First-principles data

When VF4 (Pnnm) is calculated with r2SCAN+U+rVV10, the minimum vanadium–fluorine bond distance d_min is 1.71 angstrom.
When La2Cu2Al (P4/mbm) is calculated with r²SCAN, the nearest-neighbour Cu–Cu distance is 2.53 angstrom, the minimum lanthanum–copper bond distance d_min is 2.93 angstrom and the minimum copper–aluminum bond distance d_min is 3.05 angstrom.
When Cd2K2CsCl7 (No. 139) is calculated with r2SCAN+rVV10, the minimum cadmium–chlorine bond distance d_min is 2.54 angstrom, the minimum potassium–chlorine bond distance d_min is 3.03 angstrom and the minimum cesium–chlorine bond distance d_min is 3.66 angstrom.
We ran r²SCAN on GaSc2CaO (No. 123) and found that its minimum scandium–oxygen bond distance d_min is 2.20 angstrom, its minimum calcium–oxygen bond distance d_min is 2.30 angstrom and its minimum calcium–gallium bond distance d_min is 3.11 angstrom.
We ran r²SCAN on Li2Ag4P6O18·2H2O (P-1) and found that its minimum hydrogen–oxygen bond distance d_min is 0.98 angstrom, its minimum phosphorus–oxygen bond distance d_min is 1.48 angstrom, its minimum lithium–oxygen bond distance d_min is 1.90 angstrom and its minimum silver–oxygen bond distance d_min is 2.31 angstrom.
We ran r2SCAN+rVV10 on Bi3PtSr3 (No. 12) and found that its minimum platinum–bismuth bond distance d_min is 2.75 angstrom, its nearest-neighbour Bi–Bi distance is 3.18 angstrom, its minimum strontium–bismuth bond distance d_min is 3.29 angstrom and its minimum strontium–platinum bond distance d_min is 3.41 angstrom.
We ran r2SCAN+rVV10 on C30H24Cl2N8O2 (P-1) and found that its minimum hydrogen–oxygen bond distance d_min is 1.05 angstrom, its minimum carbon–hydrogen bond distance d_min is 1.08 angstrom, its minimum carbon–nitrogen bond distance d_min is 1.16 angstrom, its nearest-neighbour C–C distance is 1.36 angstrom and its minimum carbon–chlorine bond distance d_min is 1.74 angstrom.
We ran r2SCAN+rVV10 on SnCaNa2As2 (No. 26) and found that its minimum tin–arsenic bond distance d_min is 2.69 angstrom, its minimum sodium–arsenic bond distance d_min is 2.89 angstrom and its minimum calcium–arsenic bond distance d_min is 2.93 angstrom.
We ran r2SCAN+U+rVV10 on Mn2KCs3Cl8 (No. 164) and found that its minimum manganese–chlorine bond distance d_min is 2.30 angstrom, its minimum potassium–chlorine bond distance d_min is 2.94 angstrom and its minimum cesium–chlorine bond distance d_min is 3.28 angstrom.
We ran r²SCAN on In6ZrHf5 (No. 65) and found that its nearest-neighbour Hf–Hf distance is 3.09 angstrom, its nearest-neighbour In–In distance is 3.10 angstrom and its minimum hafnium–zirconium bond distance d_min is 3.12 angstrom.
When RbCr2F12 (P1) is calculated with r2SCAN+U+rVV10, the minimum chromium–fluorine bond distance d_min is 1.71 angstrom and the minimum rubidium–fluorine bond distance d_min is 2.87 angstrom.
We ran r2SCAN+rVV10 on Bi2Sn2KRb (No. 156) and found that its minimum tin–bismuth bond distance d_min is 2.99 angstrom, its minimum potassium–bismuth bond distance d_min is 3.59 angstrom and its minimum rubidium–bismuth bond distance d_min is 3.71 angstrom.
We ran r2SCAN+rVV10 on C17H16ClNO (No. 4) and found that its minimum hydrogen–nitrogen bond distance d_min is 1.02 angstrom, its minimum carbon–hydrogen bond distance d_min is 1.08 angstrom, its minimum carbon–oxygen bond distance d_min is 1.24 angstrom, its nearest-neighbour C–C distance is 1.34 angstrom and its minimum carbon–chlorine bond distance d_min is 1.74 angstrom.
We ran r2SCAN+rVV10 on VCl5 (No. 2) and found that its minimum vanadium–chlorine bond distance d_min is 2.15 angstrom.
When Ni6Ca2P3 (No. 189) is calculated with r²SCAN, the minimum nickel–phosphorus bond distance d_min is 2.22 angstrom and the minimum calcium–nickel bond distance d_min is 2.81 angstrom.
When CrMgSi4O10 (No. 130) is calculated with r2SCAN+U, the minimum silicon–oxygen bond distance d_min is 1.60 angstrom, the minimum chromium–oxygen bond distance d_min is 2.03 angstrom and the minimum magnesium–oxygen bond distance d_min is 2.10 angstrom.
We ran r²SCAN on ZnMnLa4 (No. 12) and found that its nearest-neighbour Mn–Mn distance is 2.59 angstrom and its minimum lanthanum–zinc bond distance d_min is 3.00 angstrom.
When MgCu2-type Os2Ce is calculated with r²SCAN, the nearest-neighbour Os–Os distance is 2.68 angstrom and the minimum cerium–osmium bond distance d_min is 3.15 angstrom.
We ran r2SCAN+U on K2LaPuO4 (P2/m) and found that its minimum plutonium–oxygen bond distance d_min is 2.40 angstrom, its minimum lanthanum–oxygen bond distance d_min is 2.44 angstrom and its minimum potassium–oxygen bond distance d_min is 2.83 angstrom.
We ran r2SCAN+U+rVV10 on KSn2VF8 (P-1) and found that its minimum vanadium–fluorine bond distance d_min is 1.89 angstrom, its minimum tin–fluorine bond distance d_min is 2.11 angstrom and its minimum potassium–fluorine bond distance d_min is 2.58 angstrom.
When Zn2CoY3 (No. 62) is calculated with r²SCAN, the minimum cobalt–zinc bond distance d_min is 2.40 angstrom, the minimum yttrium–cobalt bond distance d_min is 2.89 angstrom and the minimum yttrium–zinc bond distance d_min is 2.97 angstrom.
We ran r²SCAN on Hg2Au2RbCs (No. 164) and found that its minimum gold–mercury bond distance d_min is 2.87 angstrom, its minimum rubidium–gold bond distance d_min is 3.64 angstrom and its minimum cesium–mercury bond distance d_min is 3.82 angstrom.
We ran r²SCAN on GaZn4La2Si3 (No. 115) and found that its minimum zinc–silicon bond distance d_min is 2.42 angstrom, its minimum zinc–gallium bond distance d_min is 2.53 angstrom and its minimum lanthanum–zinc bond distance d_min is 3.27 angstrom.
When Pt4PdTa (No. 12) is calculated with r²SCAN, the minimum tantalum–platinum bond distance d_min is 2.73 angstrom, the nearest-neighbour Pt–Pt distance is 2.76 angstrom and the minimum palladium–platinum bond distance d_min is 2.77 angstrom.